Relaxed structures from a DFT study of the reaction Cu(hfac)(cod)* → Cu(cyclo[CCH2CH2CHCHCH2CH2CH])(hfac)* + H* on Al-terminated θ-CuAl2(001) precovered with 3.8 C2H5 per nm²

They can include metastable forms and reference structures, such as a clean host or a free molecule. Learned potentials proposed many of the starting structures, and made any amorphous part.

A slab (Al80C14Cu30H35), relaxed in rev-vdW-DF2 with the first 60 atoms held:
159
Lattice="13.5152 0 0 0 13.5152 0 0 0 27.5" pbc="T T F"
Al 2.275 0.068 6
Al 5.474 0.428 6
Al 13.447 2.275 6
Al 3.131 2.635 6
Al 7.681 2.771 6
Al 10.88 3.131 6
Al 5.338 4.978 6
Al 8.537 5.338 6
Al 13.087 5.474 6
Al 2.771 5.834 6
Al 10.744 7.681 6
Al 0.428 8.041 6
Al 4.978 8.177 6
Al 8.177 8.537 6
Al 2.635 10.384 6
Al 5.834 10.744 6
Al 10.384 10.88 6
Al 0.068 11.24 6
Al 8.041 13.087 6
Al 11.24 13.447 6
Cu 0 0 7.218
Cu 9.461 1.352 7.218
Cu 5.406 2.703 7.218
Cu 1.352 4.055 7.218
Cu 10.812 5.406 7.218
Cu 6.758 6.758 7.218
Cu 2.703 8.109 7.218
Cu 12.164 9.461 7.218
Cu 8.109 10.812 7.218
Cu 4.055 12.164 7.218
Al 3.987 0.924 8.435
Al 7.186 1.284 8.435
Al 11.736 1.419 8.435
Al 1.419 1.779 8.435
Al 9.393 3.627 8.435
Al 12.591 3.987 8.435
Al 3.627 4.122 8.435
Al 6.826 4.482 8.435
Al 1.284 6.33 8.435
Al 4.482 6.69 8.435
Al 9.033 6.826 8.435
Al 12.232 7.186 8.435
Al 6.69 9.033 8.435
Al 9.889 9.393 8.435
Al 0.924 9.529 8.435
Al 4.122 9.889 8.435
Al 12.096 11.736 8.435
Al 1.779 12.096 8.435
Al 6.33 12.232 8.435
Al 9.529 12.591 8.435
Cu 0 0 9.653
Cu 9.461 1.352 9.653
Cu 5.406 2.703 9.653
Cu 1.352 4.055 9.653
Cu 10.812 5.406 9.653
Cu 6.758 6.758 9.653
Cu 2.703 8.109 9.653
Cu 12.164 9.461 9.653
Cu 8.109 10.812 9.653
Cu 4.055 12.164 9.653
Al 0.419 7.951 10.746
Al 2.266 0.151 10.792
Al 5.545 0.41 10.757
Al 7.721 2.823 10.766
Al 5.261 4.991 10.759
Al 8.574 5.344 10.849
Al 10.744 7.689 10.835
Al 4.983 8.171 10.825
Al 8.216 8.55 10.796
Al 2.598 10.382 10.804
Al 5.851 10.716 10.811
Al 0.036 11.247 10.837
Al 11.21 13.43 10.802
Al 13.47 2.3 10.87
Al 3.099 2.707 10.922
Al 10.887 3.155 10.857
Al 13.092 5.384 10.927
Al 2.693 5.822 10.902
Al 10.353 10.855 10.865
Al 8.125 13.073 10.907
Cu 13.485 0.021 12.109
Cu 9.477 1.381 12.147
Cu 5.377 2.733 12.084
Cu 6.769 6.755 12.109
Cu 2.713 8.079 12.106
Cu 12.12 9.482 12.135
Cu 4.031 12.139 12.109
Cu 10.84 5.398 12.182
Cu 8.143 10.84 12.179
Cu 1.358 4.055 12.301
Al 3.864 0.939 12.929
Al 6.946 4.431 12.946
Al 7.152 1.312 13.016
Al 11.801 1.67 13.021
Al 4.463 6.431 12.989
Al 9.097 7.033 13.021
Al 12.502 7.17 12.964
Al 11.839 11.865 13.012
Al 1.715 12.023 13.039
Al 6.304 12.324 13.04
Al 6.73 9.024 13.113
Al 0.922 9.508 13.054
Al 4.209 9.839 13.058
Al 1.156 1.772 13.494
Al 9.581 3.588 13.463
Al 9.954 9.644 13.52
Al 3.605 3.846 13.561
Al 1.648 6.305 13.613
Al 9.267 12.741 13.572
Al 12.7 4.279 13.659
H 2.482 7.922 15.329
C 1.248 1.274 15.455
C 3.908 3.376 15.504
C 9.308 3.555 15.466
C 1.821 7.051 15.503
C 10.133 9.613 15.529
H 0.112 12.917 15.506
C 8.855 12.966 15.54
H 8.042 0.189 15.649
H 2.223 0.769 15.581
H 3.881 2.28 15.618
H 8.568 2.749 15.632
H 6.09 3.435 15.573
C 12.517 4.858 15.592
H 7.866 5.204 15.627
H 11.481 5.237 15.602
H 11.138 7.662 15.642
H 0.821 7.479 15.706
H 12.238 9.054 15.727
H 13.145 5.745 15.766
H 12.658 0.838 15.857
H 5.331 5 15.925
H 9.149 9.277 15.909
H 10.286 10.631 15.918
H 8.435 12.006 15.893
C 0.136 0.387 16.005
H 1.325 2.207 16.034
H 10.231 3.222 15.964
H 9.534 5.68 15.977
C 11.243 8.69 16.035
H 10.431 0.856 16.088
H 3.053 3.762 16.082
C 5.225 3.91 16.068
C 8.807 4.859 16.091
H 10.891 12.676 16.312
C 10.051 13.385 16.396
H 12.223 2.897 16.554
H 3.354 5.954 16.602
C 12.712 3.865 16.74
C 2.311 6.279 16.725
H 0.261 3.655 16.918
H 1.705 5.383 16.922
H 0.251 0.2 17.087
H 5.328 3.712 17.149
H 11.251 8.61 17.136
H 8.61 4.75 17.172
H 9.791 13.459 17.466
H 2.269 6.903 17.633
H 12.301 4.261 17.685
